Relaxed structures from a DFT study of the reaction NiCp2* → Ni(cyclo[CCHCHCHCH])(Cp)* + H* on Ni/Si-terminated NiSi(111) precovered with 5.2 CH3 per nm²

They can include metastable forms and reference structures, such as a clean host or a free molecule. Learned potentials proposed many of the starting structures, and made any amorphous part.

A slab (C8H24Ni56Si64), relaxed in rev-vdW-DF2 with the first 68 atoms held:
152
Lattice="12.7812 0 0 -2.3901 12.0786 0 0 0 27.5" pbc="T T F"
Si 12.391 1.375 6
Si 5.402 4.395 6
Si 11.195 7.415 6
Si 4.207 10.434 6
Ni 7.761 0.351 6.214
Ni 0.773 3.371 6.214
Ni 6.566 6.391 6.214
Ni -0.422 9.41 6.214
Si 2.795 2.331 6.349
Si 8.588 5.351 6.349
Si 1.6 8.37 6.349
Si 7.393 11.39 6.349
Si 8.068 2.721 6.425
Si 1.08 5.741 6.425
Si 6.873 8.76 6.425
Si -0.115 11.78 6.425
Ni 10.09 1.681 6.56
Ni 3.102 4.701 6.56
Ni 8.895 7.721 6.56
Ni 1.907 10.74 6.56
Si 5.46 0.657 6.774
Si 11.253 3.677 6.774
Si 4.265 6.697 6.774
Si 10.058 9.716 6.774
Ni 4.741 2.824 7.511
Ni 10.534 5.844 7.511
Ni 3.546 8.863 7.511
Ni 9.339 11.883 7.511
Ni 1.213 1.257 7.78
Ni 7.007 4.277 7.78
Ni 0.018 7.296 7.78
Ni 5.811 10.316 7.78
Si 7.483 0.404 8.517
Si 0.494 3.424 8.517
Si 6.288 6.443 8.517
Si -0.701 9.463 8.517
Ni 8.646 2.4 8.731
Ni 1.658 5.42 8.731
Ni 7.451 8.439 8.731
Ni 0.463 11.459 8.731
Si 10.668 1.36 8.866
Si 3.16 1.75 8.942
Si 3.68 4.379 8.866
Si 8.953 4.77 8.942
Si 9.473 7.399 8.866
Si 1.965 7.789 8.942
Si 2.485 10.419 8.866
Si 7.758 10.809 8.942
Ni 5.182 0.71 9.077
Ni 10.975 3.73 9.077
Ni 3.987 6.749 9.077
Ni 9.78 9.769 9.077
Si 6.345 2.706 9.291
Si -0.643 5.725 9.291
Si 5.15 8.745 9.291
Si -1.838 11.765 9.291
Ni -0.167 1.853 10.028
Ni 5.627 4.873 10.028
Ni -1.362 7.892 10.028
Ni 4.432 10.912 10.028
Ni 9.087 0.286 10.296
Ni 2.099 3.305 10.296
Ni 7.892 6.325 10.296
Ni 0.903 9.345 10.296
Si 8.368 2.453 11.033
Si 1.38 5.472 11.033
Si 7.173 8.492 11.033
Si 0.185 11.512 11.033
Ni 2.553 7.475 11.193
Ni 8.325 10.498 11.242
Ni 3.724 1.445 11.266
Ni 9.514 4.492 11.28
Si 5.75 0.366 11.422
Si 11.532 3.402 11.427
Si 4.033 3.816 11.435
Si 4.552 6.404 11.443
Si 9.842 6.839 11.4
Si 10.347 9.435 11.444
Si 11.012 0.8 11.479
Ni 4.857 8.766 11.534
Si 2.847 9.84 11.467
Ni -2.142 11.792 11.541
Ni 6.062 2.728 11.57
Ni -0.89 5.775 11.62
Si 7.23 4.727 11.745
Si 0.271 7.761 11.748
Si 1.417 1.727 11.756
Si 6.033 10.77 11.754
Ni 7.693 0.89 12.592
Ni 0.697 3.935 12.642
Ni 6.443 6.899 12.692
Ni -0.546 9.927 12.721
Ni 8.747 8.366 12.824
Ni 1.741 11.383 12.835
Ni 9.89 2.375 12.857
Ni 2.953 5.361 12.858
Si 2.289 7.463 13.545
Si 3.346 1.354 13.632
Ni 4.523 3.41 13.601
Ni 10.256 6.422 13.562
Si 7.986 10.436 13.615
Ni 11.529 0.439 13.677
Ni 3.38 9.519 13.672
Si 5.424 8.563 13.813
Si -1.609 11.558 13.834
Ni 1.03 1.683 13.923
Si 11.842 2.811 13.95
Ni 6.855 4.564 13.897
Ni -0.126 7.58 13.889
Ni 5.65 10.762 13.921
Si 6.452 2.327 13.956
Si 3.677 11.896 13.979
Si -0.696 5.258 14.06
Si 4.85 5.713 14.139
Si 10.625 8.712 14.137
Si 9.281 4.304 14.208
Si 9.325 0.611 14.302
Si 2.357 3.606 14.303
Si 8.099 6.577 14.286
Si 1.142 9.614 14.297
C -0.056 6.106 15.692
H -0.005 7.24 15.716
H 0.927 5.758 16.023
C 4.576 6.176 15.99
C 10.425 9.141 16.004
C 9.466 4.033 16.117
C 7.845 6.987 16.133
C 9.055 0.713 16.184
C 2.162 3.62 16.203
H 3.518 6.423 16.157
H 7.318 7.948 16.239
H 9.406 9.487 16.229
C 1.076 10 16.163
H 5.173 7.037 16.311
H -1.653 9.925 16.314
H 0.47 10.904 16.331
H 8.106 1.217 16.426
H 10.354 3.425 16.351
H 1.111 3.482 16.497
H 8.58 3.53 16.529
H -0.824 5.881 16.451
H 2.099 10.201 16.515
H 2.741 2.771 16.597
H 9.575 4.999 16.629
H 4.845 5.309 16.615
H 7.264 6.206 16.642
H 8.814 7.072 16.641
H 10.632 8.242 16.606
H 6.626 11.771 16.592
H 9.883 1.248 16.67
H 2.549 4.536 16.67
H 0.657 9.179 16.762
